crystal & space group & functional & bulk modulus [GPa] \\
\hline
LiBa4Lu3H6O6 & Im-3m, no. 229 & r²SCAN & 87 \\
Cs2Ga2O(BO3)2 & P-31c, no. 163 & r²SCAN & 55 \\
La3BiO6 & R-3, no. 148 & r²SCAN & 120 \\
Lu2Cu2O2(OH)SeS & R-3m & r2SCAN+D4 & 88 \\
Hf(CO3)2 & P2_1/c, no. 14 & r²SCAN & 19 \\
Al2GeC & P6_3/mmc, no. 194 & r²SCAN & 130 \\
CsKBiS2 & Pc, no. 7 & r2SCAN+rVV10 & 12 \\
B6PoO12 & R-3, no. 148 & r²SCAN & 21 \\